{"formula": "amorphous InGaZnO4 (cooled at 270 K/ps)", "case": "O atom (neighbours In at 2.12 Å (which has 4 O), In at 2.18 Å (5 O), In at 2.27 Å (5 O); 2.49 Å from the defect) with the most spin in its sphere at an O vacancy (charge +1; the missing O was bonded to 3 In and 1 Ga; nearest metals In at 1.5 Å, In at 2.1 Å, In at 2.4 Å, Ga at 2.8 Å and In at 3.6 Å)", "xc": "LAK on r²SCAN geometries", "remark": "not checked against measurements; a learned potential made the glass; this form is never the stable one in HSE06", "isotropic ¹⁷O hyperfine coupling [MHz]": -99.0, "principal ¹⁷O hyperfine value (smallest in size) [MHz]": -73.0, "principal ¹⁷O hyperfine value (middle in size) [MHz]": -74.0, "principal ¹⁷O hyperfine value (largest in size) [MHz]": -152}